Computed values

Crystal & Space group & Functional & Average electron effective mass [mₑ] \\
\hline
BSSe & No. 2 & LDA & 2.02 \\